Task: estimate the r²SCAN+rVV10 with HSE06 band edges result for the Cmcm Ta₃N₅ (001)/R3̄m GeSb₂Te₄ (0001) heterojunction (remark: this method missed its lab check).
Answer: conduction band step from GeSb₂Te₄ to Ta₃N₅ 1.65 eV

Task: estimate the DFT-r2SCAN result for IrLaRuSi₂ (I4̄m2).
Answer: absolute value of eQV_zz/h at the ruthenium nucleus 7.77 MHz, highest zero-field quadrupole resonance frequency of the Ru nuclei 2.33 MHz, principal component of the electric field gradient at the iridium site 8.76 ×10²¹ V/m², EFG asymmetry (Ir) 0.00, absolute value of eQV_zz/h at the iridium nucleus 173 MHz and highest zero-field quadrupole resonance frequency of the Ir nuclei 86.4 MHz